[MACE-MPA-0 (machine-learned potential)] beta-Mn2V2O7 in C2/m, -2.4% uniaxial strain along [010]: E(ε) − E(0) = 2.112 meV per atom, stress along the uniaxial loading direction (positive for tension) = -2.050 GPa
[DFT-PBE] RuPtGeSi in P2_1, (010) in-plane biaxial strain of -0.75%: mean atomic volume = 14.3 Å^3/atom
[MACE-MPA-0 (machine-learned potential)] rock-salt chromium nitride (remark: not the ground state): longitudinal wave velocity of the polycrystalline aggregate = 5.553 km s⁻¹, transverse sound velocity v_t of the polycrystalline aggregate = 2.433 km s⁻¹, Θ_D (elastic) = 398.4 K
[DFT-PBEsol] SnPbGe3SiN8 in Pm: theoretical band gap E_g = 0.58 eV